Task: estimate the RPBE result for P on the Cu site at the (101)[010] symmetric tilt grain boundary of θ-CuAl2 (1.08 at/nm² of solute) (remark: not checked against measurements; a lower structure of the clean boundary exists; the solute's site lies off the boundary plane).
Answer: E_seg (best site, relative to the matching site in bulk CuAl2, negative if bound) 0.04 eV